Calculated properties

According to PBEsol, Hg-site Zn in HgLa (P4/mmm) (+3% biaxial strain in the (001) plane, 1/16 doping) has an electronic density of states near the Fermi level (within about 0.4 eV) of 1.128 states/eV per atom.